We ran binary-encounter-Bethe (BEB) theory on Hartree-Fock orbitals with an ωB97M-V threshold on gaseous V(tBu)Cl3 (name: (tert-butyl)trichlorovanadium) (remark: not checked against measurements) and found that its peak total electron-impact ionization cross section is 21.7 Å² and its electron energy at the peak of the ionization cross section is 76 eV.

We ran binary-encounter-Bethe (BEB) theory on G0W0 levels//ωB97X-D3(BJ) on gaseous RhCl2(OH) (name: dichloro(hydroxo)rhodium) (remark: not checked against measurements; a ground state's spin is unsure) and found that its peak total electron-impact ionization cross section is 14.5 Å² and its electron energy at the peak of the ionization cross section is 77 eV.

We ran binary-encounter-Bethe (BEB) theory on Hartree-Fock orbitals with an ωB97M-V threshold on gaseous GaMe(NMe2) (name: (dimethylamido)(methyl)gallium) (remark: this method missed its lab check) and found that its peak total electron-impact ionization cross section is 14.0 Å².

When gaseous Si(iBu)Cl2 (name: dichloro(isobutyl)silicon) is calculated with binary-encounter-Bethe (BEB) theory on G0W0 levels//ωB97X-D3(BJ) (remark: this method missed its lab check), the peak total electron-impact ionization cross section is 21.6 Å².

When gaseous BH2Et (name: ethylborane) is calculated with binary-encounter-Bethe (BEB) theory on G0W0 levels//ωB97X-D3(BJ) (remark: this method missed its lab check), the peak total electron-impact ionization cross section is 8.81 Å².

We ran binary-encounter-Bethe (BEB) theory on G0W0 levels//ωB97X-D3(BJ) on gaseous PdCl2 (name: palladium dichloride) (remark: not checked against measurements) and found that its peak total electron-impact ionization cross section is 12.4 Å² and its electron energy at the peak of the ionization cross section is 74 eV.

We ran binary-encounter-Bethe (BEB) theory on G0W0 levels//ωB97X-D3(BJ) on gaseous GaCl2(OiPr) (name: dichloro(isopropoxo)gallium) (remark: this method missed its lab check) and found that its peak total electron-impact ionization cross section is 19.2 Å².

We ran binary-encounter-Bethe (BEB) theory on Hartree-Fock orbitals with an ωB97M-V threshold on gaseous As(NH2)(NHtBu)2 (name: aminobis(tert-butylamino)arsine) (remark: this method missed its lab check) and found that its peak total electron-impact ionization cross section is 31.4 Å².

We ran binary-encounter-Bethe (BEB) theory on G0W0 levels//ωB97X-D3(BJ) on gaseous AsH2(OiPr) (name: isopropoxyarsine) (remark: this method missed its lab check) and found that its peak total electron-impact ionization cross section is 15.1 Å².

When gaseous Sn(NEtMe)4 (name: tetrakis(ethylmethylamido)tin) is calculated with binary-encounter-Bethe (BEB) theory on G0W0 levels//ωB97X-D3(BJ) (remark: this method missed its lab check), the peak total electron-impact ionization cross section is 51.1 Å².

When gaseous TaO(OMe)2 (name: dimethoxooxotantalum) is calculated with binary-encounter-Bethe (BEB) theory on G0W0 levels//ωB97X-D3(BJ) (remark: not checked against measurements), the peak total electron-impact ionization cross section is 16.1 Å² and the electron energy at the peak of the ionization cross section is 82 eV.

When gaseous WCp2H2 (name: bis(cyclopentadienyl)dihydridotungsten) is calculated with binary-encounter-Bethe (BEB) theory on G0W0 levels//ωB97X-D3(BJ) (remark: not checked against measurements), the peak total electron-impact ionization cross section is 32.8 Å² and the electron energy at the peak of the ionization cross section is 67 eV.

When gaseous Ir(O2CH)3 (name: tris(formato)iridium) is calculated with binary-encounter-Bethe (BEB) theory on G0W0 levels//ωB97X-D3(BJ) (remark: not checked against measurements), the peak total electron-impact ionization cross section is 21.8 Å² and the electron energy at the peak of the ionization cross section is 90 eV.

We ran binary-encounter-Bethe (BEB) theory on Hartree-Fock orbitals with an ωB97M-V threshold on gaseous SrBr (name: strontium monobromide) (remark: this method missed its lab check) and found that its peak total electron-impact ionization cross section is 10.3 Å².

When gaseous LaH(OiPr)2 (name: hydridodiisopropoxolanthanum) is calculated with binary-encounter-Bethe (BEB) theory on Hartree-Fock orbitals with an ωB97M-V threshold (remark: not checked against measurements), the peak total electron-impact ionization cross section is 24.8 Å² and the electron energy at the peak of the ionization cross section is 76 eV.

When gaseous InH2(NEt2) (name: (diethylamido)dihydridoindium) is calculated with binary-encounter-Bethe (BEB) theory on G0W0 levels//ωB97X-D3(BJ) (remark: this method missed its lab check), the peak total electron-impact ionization cross section is 19.8 Å².

When gaseous GaMe(OEt) (name: ethoxo(methyl)gallium) is calculated with binary-encounter-Bethe (BEB) theory on G0W0 levels//ωB97X-D3(BJ) (remark: this method missed its lab check), the peak total electron-impact ionization cross section is 14.4 Å².

When gaseous PtCl3 (name: platinum trichloride) is calculated with binary-encounter-Bethe (BEB) theory on G0W0 levels//ωB97X-D3(BJ) (remark: not checked against measurements), the peak total electron-impact ionization cross section is 16.2 Å² and the electron energy at the peak of the ionization cross section is 72 eV.

When gaseous GaCpMe (name: (cyclopentadienyl)(methyl)gallium) is calculated with binary-encounter-Bethe (BEB) theory on G0W0 levels//ωB97X-D3(BJ) (remark: this method missed its lab check), the peak total electron-impact ionization cross section is 19.3 Å².

When gaseous InCl2(OCH2CF3) (name: dichloro(2,2,2-trifluoroethoxo)indium) is calculated with binary-encounter-Bethe (BEB) theory on G0W0 levels//ωB97X-D3(BJ) (remark: this method missed its lab check), the peak total electron-impact ionization cross section is 18.8 Å².

We ran binary-encounter-Bethe (BEB) theory on G0W0 levels//ωB97X-D3(BJ) on gaseous SiMe2(NHtBu) (name: (tert-butylamido)dimethylsilicon) (remark: this method missed its lab check) and found that its peak total electron-impact ionization cross section is 24.7 Å².

We ran binary-encounter-Bethe (BEB) theory on G0W0 levels//ωB97X-D3(BJ) on gaseous FeI (name: iron monoiodide) (remark: not checked against measurements; a ground state's spin is unsure) and found that its peak total electron-impact ionization cross section is 9.87 Å² and its electron energy at the peak of the ionization cross section is 55 eV.

We ran binary-encounter-Bethe (BEB) theory on Hartree-Fock orbitals with an ωB97M-V threshold on gaseous PF2Br (name: bromodifluorophosphine) (remark: this method missed its lab check) and found that its peak total electron-impact ionization cross section is 8.02 Å².

We ran binary-encounter-Bethe (BEB) theory on Hartree-Fock orbitals with an ωB97M-V threshold on gaseous AlH(SMe) (name: hydrido(methanethiolato)aluminium) (remark: this method missed its lab check) and found that its peak total electron-impact ionization cross section is 10.7 Å².

When gaseous Sb(vinyl)Cl2 (name: dichloro(vinyl)antimony) is calculated with binary-encounter-Bethe (BEB) theory on Hartree-Fock orbitals with an ωB97M-V threshold (remark: this method missed its lab check), the peak total electron-impact ionization cross section is 14.9 Å².

We ran binary-encounter-Bethe (BEB) theory on G0W0 levels//ωB97X-D3(BJ) on gaseous AuMe(N2) (name: (dinitrogen)(methyl)gold) (remark: not checked against measurements) and found that its peak total electron-impact ionization cross section is 13.3 Å² and its electron energy at the peak of the ionization cross section is 78 eV.

We ran binary-encounter-Bethe (BEB) theory on Hartree-Fock orbitals with an ωB97M-V threshold on gaseous Ga(OiPr) (name: isopropoxogallium) (remark: this method missed its lab check) and found that its peak total electron-impact ionization cross section is 12.4 Å².

When gaseous AlMe3(CO) (name: carbonyltrimethylaluminium) is calculated with binary-encounter-Bethe (BEB) theory on Hartree-Fock orbitals with an ωB97M-V threshold (remark: this method missed its lab check), the peak total electron-impact ionization cross section is 15.0 Å².

We ran binary-encounter-Bethe (BEB) theory on G0W0 levels//ωB97X-D3(BJ) on gaseous AuMe2 (name: dimethylgold) (remark: not checked against measurements) and found that its peak total electron-impact ionization cross section is 13.8 Å² and its electron energy at the peak of the ionization cross section is 73 eV.

We ran binary-encounter-Bethe (BEB) theory on Hartree-Fock orbitals with an ωB97M-V threshold on gaseous [AlH3]2 (name: aluminium trihydride dimer) (remark: this method missed its lab check) and found that its peak total electron-impact ionization cross section is 8.44 Å².

When gaseous ZnEt(SiMe3) (name: ethyl(trimethylsilyl)zinc) is calculated with binary-encounter-Bethe (BEB) theory on G0W0 levels//ωB97X-D3(BJ) (remark: this method missed its lab check), the peak total electron-impact ionization cross section is 23.0 Å².

We ran binary-encounter-Bethe (BEB) theory on G0W0 levels//ωB97X-D3(BJ) on gaseous MgCp(NEt2) (name: (cyclopentadienyl)(diethylamido)magnesium) (remark: this method missed its lab check) and found that its peak total electron-impact ionization cross section is 29.7 Å².